First-principles data

Sn2TaS4Se2 [C2/m, monoclinic] by HSE06+D3(BJ) → N(E) within ~0.4 eV of E_F 0.172 states/eV per atom
Sn5Ge7 [P2, monoclinic], Si_Ge (site 4 of 4), 1 out of 14 by optB88-vdW → N(E) within ~0.4 eV of E_F 0.083 states/eV per atom
epsilon-TaN [P-62m, hexagonal] by OFR2 → N(E) within ~0.4 eV of E_F 0.111 states/eV per atom
GeSi6C [Pmm2, orthorhombic], Sn_Si (site 1 of 6), 1 out of 48 by r²SCAN → N(E) within ~0.4 eV of E_F 0.059 states/eV per atom
Cr3Hf2Si [P63/mmc, hexagonal], Ge_Si, 16.7% Ge doping by MS0 → N(E) within ~0.4 eV of E_F 0.852 states/eV per atom
A15 Mo3Al [Pm-3n], Nb substituting for Al, 12.5% Nb by PBEsol → N(E) within ~0.4 eV of E_F 0.496 states/eV per atom
Pd2FeO6, Ni_Pd in a sheet, 1 out of 8 by PBEsol → N(E) within ~0.4 eV of E_F 0.395 states/eV per atom, spin polarization near the Fermi level -97.21 %, total magnetization of the cell 8 μB, highest spin magnetic moment among all atomic sites 1.680 μB
Zn7Ta [Fm-3m, cubic], V_Zn^{0} (next to 2 Ta and 10 Zn), 32-site supercell by HSE03 → N(E) within ~0.4 eV of E_F 0.294 states/eV per atom